crystal & symmetry & system & method & remark & ΔH$_f$ [eV per atom] & expt. \\
\hline
Ru$_7$Ir$_3$ & P3m1, #156 & - & PBEsol & - & -0.03 & - \\
Pt$_2$SSe$_2$Te & P3m1, #156 & - & r2SCAN+D3(BJ) & - & -0.42 & - \\
wurtzite ZnS & P63mc & - & r²SCAN & - & -0.98 & ZnS (sphalerite, F-43m): formation enthalpy -202.9 kJ/mol, or -1.051 eV/atom (298 K) \\
MgCdZn$_2$O$_4$ & Pm, #6 & - & SevenNet-0+D3(BJ) (machine-learned potential) & - & -1.66 & - \\
SnGeTe$_2$ & C2/m, #12 & - & PET-OMAD-S (machine-learned potential) & - & -0.19 & - \\
NbW$_2$S$_4$Se$_2$ & Cm, #8 & two-dimensional crystal, 1L & r2SCAN+rVV10+SOC & - & -0.88 & - \\
LiBGeO4 & I-4 & - & r²SCAN & - & -2.26 & - \\
TaW$_2$Ge$_2$Si$_4$ & Cm, #8 & - & MACE-MPA-0 (machine-learned potential) & - & -0.25 & - \\
CuZnS$_2$ & P3m1, #156 & - & PBE & - & -0.48 & - \\
SnCa2ZnHf4O12 & Immm & - & PBEsol & - & -3.04 & - \\
CdZn$_3$S$_3$Se & Cm, #8 & - & PBE+D3(BJ) & doubtful: it includes the strain energy of another functional's geometry & -0.80 & - \\
W$_2$MoTe$_2$S$_2$Se$_2$ & - & two-dimensional crystal & PBEsol & - & -0.55 & - \\
Ta2NbGe6 & C222 & - & MACE-MPA-0 (machine-learned potential) & - & -0.28 & - \\
sapphire (Al$_2$O$_3$) & - & - & PBEsol+D3(BJ) & doubtful: it includes the strain energy of another functional's geometry & -3.18 & formation enthalpy -399.09 kcal/mol (corundum (α), 298 K) \\
NaLiTaNbO$_6$ & C2, #5 & - & PBE & - & -2.56 & - \\
alpha-SnO & - & two-dimensional crystal, 1L & MACE-MPA-0 (machine-learned potential) & doubtful: it includes the strain energy of another functional's geometry & -1.35 & - \\